Simulation summary

optB88-vdW//r2SCAN+rVV10 predicts that the reaction RuCp2 → Ru(C5H5)* + C5H5* (RuCp2 = bis(cyclopentadienyl)ruthenium) on bare (110) face of molybdenum (surface cell area 1.12 nm²) (remark: r2SCAN+rVV10 missed its lab check on barriers; a higher saddle may lie on the way; crowded by its periodic images; the adsorbed molecule has a nearly broken bond) has a ΔE‡ (from the adsorbed state) of 1.01 eV.
rev-vdW-DF2//r2SCAN+rVV10 gives the reaction GeH3* → GeH2* + H* (decomposition of an adsorbed fragment; the group's H moves to a surface Si atom that is three or more bonds from its site, and its Ge atom bonds to a surface P atom that is two bonds from its site) at the two atoms of one dimer (Si-GeH3 and Si-H) on otherwise clean Si(001)-(2×1) with one P substituent in the nearest equivalent top site unbonded to the site (2.36 nm² supercell) (remark: r2SCAN+rVV10 missed its lab check on barriers; a bare dimer is flat rather than buckled in some state; a spin crossing wasn't calculated; a structure isn't fully relaxed; its electronic state is in doubt) an activation energy barrier (Ea) of 0.72 eV and an energy barrier of the reverse step of 0.93 eV.
HSE06-D3(BJ)//r2SCAN+rVV10 gives the reaction butanal → C4H7O* + H* (by C-H scission) on Cu2O(100) slab with 5.6 bridge-bonded OH per nm² (native Cu oxide model) (surface cell area 1.43 nm²) (remark: r2SCAN+rVV10 missed its lab check on barriers) a ΔE‡ (from the adsorbed state) of 1.70 eV and an energy of the transition state with respect to the separated reactants of 0.94 eV.
RPBE//r2SCAN+rVV10 predicts that the ligand transfer F* + AlCl(CH3)2 → CH3* + AlFCl(CH3), which hands CH3 to a top Zr atom (originally bonded to 6 F) on ZrF4(100) in the β phase (1.54 nm² supercell) (remark: r2SCAN+rVV10 missed its lab check on barriers; a higher saddle may lie on the way; the barrier may be largely the molecule's release from another site) has a ΔE‡ relative to the adsorbed state of 0.87 eV, an ETS − E_separated reactants of 0.48 eV, a reverse barrier from the adsorbed products of 0.53 eV and an Ea,overall (largest rise from any state to a later one, incl. desorption) of 1.00 eV.
r2SCAN+rVV10 gives the reaction RuCp2 → C10H9Ru* + H* (dissociative adsorption) on Pt(111), with a quarter layer of O in fcc hollows (2×2) (1.07 nm² supercell) (remark: this method missed its lab check on barriers; a higher saddle may lie on the way; its electronic state is in doubt; the saddle covers only a later part of the step) a ΔE‡ (from the start of the path) of 0.01 eV, an ETS − E(separated reactants) of -1.10 eV, an energy barrier of the reverse step of 0.13 eV and an energetic span of the reaction path (largest rise from any state to a later one) of 0.01 eV.
HSE06-D3(BJ)//r2SCAN+rVV10 predicts that the reaction Si2H6(g) → Si2H5* + H* (dissociative adsorption) at the two atoms of one dimer (bare Si and bare Si) on clean Si(001)-2×1 with −1.5% in-plane biaxial strain (2.29 nm² supercell) (remark: r2SCAN+rVV10 missed its lab check on barriers) has a transition-state energy relative to the adsorbed state of 0.23 eV, an ETS − E(separated reactants) of -0.61 eV, an energy barrier of the reverse step of 2.08 eV and an energetic span of the reaction path (largest rise from any state to a later one) of 0.23 eV.
HSE06-D3(BJ)//r2SCAN+rVV10 predicts that the etch step (*Ge)GeF3 + HF(g) → *GeH + GeF4(g) (HF breaking the last Ge-Ge back bond; once the site has reacted with 2 F2) on (2×1) Ge(100) with one fluorine atom chemisorbed on each atom of the surface dimers (cell area 1.28 nm²) (remark: r2SCAN+rVV10 missed its lab check on barriers; a higher saddle may lie on the way) has an intrinsic activation barrier (referenced to the adsorbed reactants) of 2.11 eV and an energy of the transition state with respect to the infinitely separated reactants of 1.59 eV.
ωB97M-V//r2SCAN+rVV10 gives the etch step (*O)SiF3 + HF(g) → *OH + SiF4(g) (HF breaking the last Si-O back bond; once the site has reacted with 2 HF) on hydroxylated (101) surface of α-cristobalite SiO2 with 4.9 single silanol groups nm⁻² (1.63 nm² supercell) (remark: r2SCAN+rVV10 missed its lab check on barriers) a ΔE‡ relative to the adsorbed state of 1.33 eV, an ETS − E_separated reactants of 0.71 eV and a reverse barrier from the adsorbed products of 1.08 eV.
HSE06-D3(BJ)//r2SCAN+rVV10 predicts that the reaction O-H* + O-HfI3* → (O)2HfI2* + HI (later ligand exchange; following O-H* + HfI4 → O-HfI3* + HI; the grafted Hf is bonded to two O and one OH of the surface) on hydroxylated HfO2 (monoclinic) (-111), 2.3 terminal + 2.3 bridging OH/nm^2 (1.31 nm² supercell) (remark: r2SCAN+rVV10 missed its lab check on barriers) has an activation energy barrier (Ea) of 1.38 eV, a reverse barrier from the adsorbed products of 0.19 eV and an Ea,overall incl. desorption (largest energy increase from any state to a later one) of 2.15 eV.
rev-vdW-DF2//r2SCAN+rVV10 gives the reaction O-H* + HfCpCl3 → O-HfCl3* + CpH (HfCpCl3 = trichloro(cyclopentadienyl)hafnium) on TiN(111), with a full layer of O in the places of the next N, and H on one O in three (0.93 nm² cell) (remark: r2SCAN+rVV10 missed its lab check on barriers) a ΔE‡ (from the adsorbed state) of 1.02 eV and an energy of the transition state with respect to the separated reactants of 0.21 eV.
HSE06-D3(BJ)//r2SCAN+rVV10 gives the etch step *AlF3 + *O + HF(g) + HF(g) → *AlF3-F + *O-H + HF(g) (HF splitting its H-F bond over AlF3 and O, with a second HF as the proton's relay) on fluorinated α-Al2O3(0001), with 15.3 bridging F per nm² (1.37 nm² supercell) (remark: not checked against measurements; a lower path may exist; a surface atom is also pulled from its site) a ΔE‡ relative to the adsorbed state of 3.85 eV, an ETS − E_separated reactants of 3.36 eV and a reverse barrier from the adsorbed products of 3.17 eV.
r2SCAN on r2SCAN+rVV10 geometries predicts that the reaction Hf-O + H2O → Hf-OH + H-O of one molecule with one Hf-O bond in Hf2Si2O5N2 with an amorphous structure (at the bond with the most stable TS found) (remark: barely checked against measurements; a learned potential made the glass; probably about 0.2 eV too low, to judge by coupled cluster on molecules; the search is unsure in glasses with a metal; the attacked bond doesn't fully break) has an activation energy relative to the molecule's lowest-energy state next to the bond of 0.79 eV.
ωB97M-V//r2SCAN+rVV10 predicts that the reaction Ru(CO)3(tmm·H)* + H2 → Ru(CO)2(tmm·H)(H2)* + CO on β-Si3N4(0001) with 6.0 OH and 6.0 NH per nm², carrying the product of O-H* + Ru(tmm)(CO)3 → O-Ru(CO)3(tmm·H)* (surface cell area 1.50 nm²) (remark: not checked against measurements; a lower path may exist; the ligand could probably leave far faster unaided; the slab has a lower form) has a ΔE‡ (from the adsorbed state) of 0.95 eV and an energy of the transition state with respect to the separated reactants of 0.86 eV.
HSE06-D3(BJ)//r2SCAN+rVV10 predicts that the etch step (*Si)2(*SiH)GeF + HF(g) → (*Si)2GeF2 + *SiH2 (HF breaking the Ge-Si dimer bond) on Si0.5Ge0.5(100)-2×1 capped with one H per dimer atom (bonded neighbors of one Ge in the initial state: F (1.76 Å), Si (2.40 Å), Si (2.41 Å), Si (2.45 Å), lateral cell area 1.22 nm²) (remark: r2SCAN+rVV10 missed its lab check on barriers; one random arrangement of the alloy) has a ΔE‡ relative to the adsorbed state of 1.62 eV, an ETS − E_separated reactants of 1.22 eV and an Eb,rev of 1.78 eV.
RPBE//r2SCAN+rVV10 predicts that the reaction H* + H* → H2(g) (recombinative desorption) at neighbouring atoms of two dimers in one row (Si-H and Si-H) on otherwise clean Si(001)-(2×1) with one C substituent in the nearest equivalent top site unbonded to the site (2.36 nm² supercell) (remark: r2SCAN+rVV10 missed its lab check on barriers; a bare dimer is flat rather than buckled in some state; a state with two lone dangling bonds may have a lower, spin-polarized form) has an activation energy barrier (Ea) of 2.07 eV and a reverse barrier from the adsorbed products of 0.19 eV.
HSE06-D3(BJ)//r2SCAN+rVV10 predicts that the etch step *Al + *NH + HCl(g) + H2O(g) → *Al-Cl + *NH-H + H2O(g) (HCl splitting its H-Cl bond over Al and NH, with H2O as the proton's relay) on AlN(10-10) with each surface Al terminated by one F and each surface N by one H (cell area 0.93 nm²) (remark: not checked against measurements) has an intrinsic activation barrier (referenced to the adsorbed reactants) of 2.23 eV, an energy of the transition state with respect to the infinitely separated reactants of 1.16 eV and a reverse barrier from the adsorbed products of 0.20 eV.